Simulation summary

Within DLPNO-CCSD(T)/CBS//B3LYP-D4 plus ωB97M-V/SMD solvation, Ge–N bond breaking by OH⁻(aq) in the GeF3-NH2 cluster model of an oxidized Ge nitride surface (3 further explicit waters, etchant at 1 mol/L, associative path) (remark: this method missed its lab check; in ωB97M-V/SMD it lies below a neighboring minimum, so is no barrier from that side) is found to have a ΔG of TS2 vs. separated reactants (Ge–O formation, 25 °C) of -55.3 kJ mol⁻¹.
Within r²SCAN on HSE06 geometries, B_Al–Si_Al in AlN (aluminum nitride) (charge 0, spin 1/2, about C1 symmetry, nucleus: B with 3 N at 1.59 Å and 1 Al at 2.46 Å, part of the defect and with the most spin) (remark: in a test radical the isotropic part was over 25% off the all-electron value) is found to have a ¹¹B Fermi contact term A_iso of 134 MHz and an axial part b of the boron-11 hyperfine tensor (where A∥ = a + 2b) of 34.0 MHz.
BN in the cubic F-43m structure with 3.12% of the N atoms replaced by Ge (2.7×10²¹ cm⁻³) (periodic array of neutral dopants, at the undoped r2SCAN lattice, site symmetry 3m, no spin-orbit coupling) was studied in HSE06 on r²SCAN geometries (remark: not checked against measurements; another form is close in energy, and other methods may prefer it), where its calculated mean energy of the 2nd-lowest spin-minority impurity band within the band gap above the VB edge equals 3.75 eV, its calculated bottom of the second-lowest minority-spin impurity band in the gap above the valence band edge equals 3.59 eV, its calculated E_top − E_VBM of the second-lowest minority-spin impurity band in the gap equals 4.04 eV, its filling of the second-lowest minority-spin dopant-induced band in the gap equals 0.0 %, its Ge weight of the second-lowest minority-spin in-gap impurity band equals 36 % and its 2nd-lowest minority-spin in-gap IB weight on Ge's neighbors equals 30 %.
Within HSE, an O vacancy with added F near the interface of amorphous HfO2 on amorphous Al2O3 (1.9 Å into the amorphous HfO2 from interface 1) (remark: one site in one model; the defect moves or rebonds away from this site; a lower structure may be missing; a nearby site is lower; a lower state of another sort isn't counted; not checked against measurements) is found to have an Eb (positive if bound) vs. interstitial F 5.2 Å into amorphous HfO2, EF at the valence band maximum of amorphous HfO2 of 0.14 eV and a F dissociation energy to interstitial F 5.2 Å into a-HfO2, EF at mid-gap of a-HfO2 of 0.14 eV.
A surface N atom (bonded to H and Ta; 1.7 Å above the adsorbate-free surface's top heavy atom) beside reacted H2Se (split into HSe (on Ta) and H (on N)) on clean, distorted cubic TaN(100) surface (coverage 0.65 per nm²) was studied in r²SCAN+rVV10 (remark: the thin slab distorts; the surface is metastable, as it has a lower form; other products may be lower), where its length of the N–H bond equals 1.01 Å and its length of the N–Ta bond equals 1.76 Å.
the reaction Ru(CH2CHCHCH2)(PhEt)* → Ru(CH2CHCHCH)(PhEt)* + H* on Ru(0001) precovered with 7.5 NH per nm² (1.59 nm² cell, PhEt: ethylbenzene) was studied in RPBE//rev-vdW-DF2 (remark: the layer has a lower arrangement that the search missed; the barrier may be far too high, as the path may not begin at the reactant's lowest pose), where its transition-state destabilisation relative to the clean surface, both energies referenced to the gas (positive = less stable) equals 3.11 eV.
Within HISS, Mg_Si–Si_N in β-silicon nitride (on the N site with 3 Si neighbours at a mean 1.74 Å, net spin 1 μB at charge -2 and 0 μB at charge -3) (remark: the pair isn't bound at some charges; such values missed their lab check) is found to have an E(q = -2, Req of q = -3) − E(q = -2, Req of q = -2) of 1.26 eV, a mean number of phonons emitted (Huang–Rhys factor) on relaxing in charge state -2 from the charge -3 geometry of 29, an effective phonon energy ħΩ in charge state -2, along the -2/-3 configuration coordinate of 38 meV, an E(q = -3, Req of q = -2) − E(q = -3, Req of q = -3) of 1.16 eV, a mean number of phonons emitted (Huang–Rhys factor) on relaxing in charge state -3 from the charge -2 geometry of 24 and an effective phonon energy ħΩ in charge state -3, along the -2/-3 configuration coordinate of 43 meV.
The Ta_Ge defect in Ge (germanium) (at the measured lattice, charge -1, spin 1, about Td symmetry, nucleus: Ta with 4 Ge at 2.52 Å, part of the defect and with the most spin) was studied in PBEsol on HSE06 geometries, where its net spin within the atom's Voronoi cell equals 1.216 electrons.